DFT results

formula	symmetry	method	remark	computed largest gap near E$_{F}$ [eV]	computed electronic gap between occupied and empty levels [eV]
Bi2InSe4Cl	C2/m	DFT-HSE06	doubtful: the k-points may have missed a band edge, or a crossing of bands	1.810	1.810